First-principles data

monoclinic Sn5Ge5Si6 in Cm, monoclinic / rev-vdW-DF2 (remark: doubtful: it includes the strain energy of another functional's geometry) / ΔHf 0.16 eV atom⁻¹
monoclinic SnGeSTe in Pm, monoclinic, nanosheet, 1L / HISS / conduction-band effective mass 0.21 m0